Calculated properties

ordered CdPbS$_{1.5}$Se$_{0.5}$ (space group Pmm2, #25)
functional: DFT-r2SCAN
remark: doubtful
electron effective mass m*: 0.48 m_0

NaAg$_{3}$Br$_{3}$I (space group Cm, #8)
functional: DFT-r2SCAN
electron effective mass m*: 0.29 m_0

Na$_{2}$InBiCl$_{6}$ (space group R3, #146)
functional: MN15-L
electron effective mass m*: 1.13 m_0

KCdF2Br (space group P4/mmm)
functional: DFT (LDA)
electron effective mass m*: 0.33 m_0

Ag$_{2}$InF$_{5}$ (space group Immm, #71)
functional: r2SCAN+D3(BJ)-ATM
electron effective mass m*: 0.49 m_0

K$_{2}$Li$_{2}$ThO$_{4}$ (space group C2/m, #12)
functional: DFT-HSE06
electron effective mass m*: 0.57 m_0

NaScH$_{4}$ (space group Cmcm, #63)
functional: r2SCAN+D3(BJ)
electron effective mass m*: 1.01 m_0

BiCrO$_{3}$ (space group R$\bar{3}$c, #167)
functional: DFT-PBEsol
remark: not the ground state
electron effective mass m*: 0.55 m_0

Na$_{2}$HgSiS$_{4}$ (space group I$\bar{4}$2m, #121)
functional: HISS
electron effective mass m*: 0.27 m_0

NaCa2InCl6 (space group R3)
functional: DFT-r2SCAN
electron effective mass m*: 0.91 m_0

MgZrIrTl (space group F-43m)
functional: SG4
electron effective mass m*: 1.09 m_0

ordered Rb$_{2}$NaP$_{0.5}$As$_{0.5}$ (space group P$\bar{6}$m2, #187)
functional: DFT-r2SCAN
electron effective mass m*: 0.15 m_0